Ag2MgSiSe4 (I-42m) by a search for surface states (r²SCAN) → computed in-gap extent of unoccupied surface states below the bulk CBM 0.00 eV, computed intrusion of filled surface bands into the bulk gap 0.00 eV, computed part of the energy gap E_g taken up by surface states 0.00 eV
Lu2Sn2O7 (Fd-3m) by a search for surface states (r²SCAN) (remark: may differ on a face or cut of like energy; a learned potential puts a cut that couldn't be used 0.33 J/m² lower) → computed in-gap extent of unoccupied surface states below the bulk CBM 1.67 eV, computed intrusion of filled surface bands into the bulk gap 1.19 eV, computed part of the energy gap E_g taken up by surface states 2.86 eV